Computed values

Crystal & Symmetry & Case & Method & Remark & Result \\
\hline
amorphous Ga-Zn-O with Ga:Zn = 5:1 & - & O atom (of a hydroxyl; neighbours Ga at 1.92 Å (which has 5 O), Ga at 1.94 Å (4 O); H at 0.988 Å; 0.99 Å from the defect) at an O vacancy holding two H (charge +2; as one H on metal and a hydroxyl; the missing O was bonded to 3 Ga; nearest metals Ga at 1.9 Å, Ga at 2.0 Å, Ga at 2.1 Å, Zn at 3.0 Å and Ga at 3.1 Å) & LAK on r2SCAN geometries & such values missed their lab check; a learned potential made the glass & ¹⁷O quadrupolar coupling constant C_Q 6.70 MHz; EFG tensor asymmetry 0.59 \\
wurtzite AlN & P63mc & B on Al's site next to Ca on Al's site, charge +1, spin 1, about C1 symmetry, nucleus: N with 3 Al at 1.90 to 1.92 Å and 1 Ca at 2.25 Å, 3.15 Å from the atom with the most spin & DD-PBE0 on HSE06 geometries & - & ¹⁴N isotropic hyperfine coupling constant 10.7 MHz; dipolar hyperfine coupling T of ¹⁴N (A∥ = A$_{iso}$ + 2T) 17.6 MHz; C$_{Q}$(¹⁴N) 5.16 MHz; Voronoi atomic spin population ρ 0.741 electrons \\
amorphous Ga-Zn-O with Ga:Zn = 1:1 & - & O atom (bonded to 2 Ga and 2 Zn at 1.86 to 2.48 Å), quenched, defect-free, sample ID 5 & r2SCAN with semicore states & such values missed their lab check; a learned potential made the glass; the sign means little, as η is near 1 & ¹⁷O quadrupolar coupling constant C_Q 3.57 MHz \\
molybdenum (100) (clean starting surface, added sulfur coverage 15.2 nm⁻²) & - & recoil ejection of S from the surface, topmost S, bonded to 3 Mo atoms of the slab, initial velocity along the outward normal, 0.79 nm² supercell, T = 0 K & r2SCAN+rVV10 on r2SCAN geometries & the same calculation in r2SCAN missed its lab check on differences between elements' cohesive energies & E$_{removal}$ (neutral S to infinite separation, unrelaxed) 6.17 eV \\
hydroxyl-terminated bixbyite In$_{2}$O$_{3}$(111) with 3.4 bridging OH groups per square nanometer & - & surface In atom (bonded to 5 O, and to O of the adsorbate; 1.4 Å below the adsorbate-free surface's top heavy atom) beside reacted acetylacetone (enol) (split into C5H7O2 (on In) and H (on O)), surface coverage 0.56 nm⁻² & HSE06 ΔSCF on r2SCAN+rVV10 geometries & its calibration, in a metal, may not carry over; other products may be lower & binding energy E$_{b}$ of the indium 3d5/2 level with respect to the vacuum level of the surface without adsorbates (calibrated to one measured line) 448.37 eV \\
a free-standing (100) film of 6 cation layers cut from polar orthorhombic (Pca21) HfO2 & - & polar axis c, 1×2 cell, bare, doped with 2 Lu for Hf and 1 O vacancy per 51 Å² cell, dopants in the second cation layer & LDA on r2SCAN+rVV10 geometries & not checked against measurements & Lu incorporation energy from bixbyite Lu$_{2}$O$_{3}$ with monoclinic HfO$_{2}$ formed 0.311 eV per Lu; dopant-induced shift in the vacuum-level step ΔE$_{vac}$ (dopant side minus far side) -0.38 eV \\
Ti dissolved interstitially in a-SiCN:H with 21% H & - & total charge +1, E$_{F}$ halfway between the band edges, sample mean over cells with the metal at each cell's lowest-energy site & PBEsol on r2SCAN geometries & not checked against measurements; the glass is a bond-switching model; the guest binds to a flaw of the glass in some cells & E$_{sol}$ (ref. bulk Ti) -1.30 eV; solution energy relative to a free Ti atom -7.12 eV \\
H interstitial close to the Si(001)/HfO$_{2}$ interface & - & 0.8 Å into the amorphous HfO2 from interface 2, the lower (001) face of Si against HfO2, bonded to 1 O at charge +1, bonded to 2 Hf at charge -1 & HSE06 & one site in one model; one charge is only metastable; its rebonding leaves an atom further out short of a bond; this method missed its lab check & thermodynamic transition level ε(+1/0) relative to the Si valence band maximum 2.12 eV; distance of the (+1/0) trap level below E$_{C}$ of Si -0.99 eV; Fermi level above the amorphous HfO$_{2}$ VBM at which charge states +1 and 0 have equal formation energy 4.96 eV; energy from the +1/0 transition level up to the amorphous HfO$_{2}$ CBM 0.60 eV \\